[TASK] an O vacancy with added N near the interface of amorphous SiO2 on amorphous InGaZnO4, 0.3 Å into the amorphous SiO2 from interface 1 (remark: one site in one model; a metastable level in HSE06; the defect moves or rebonds away from this site; includes a wider rearrangement of the stack; the same calculation in HSE06 missed its lab check): +3/+2 CTL referenced to the VBM of amorphous InGaZnO4 = 1.36 eV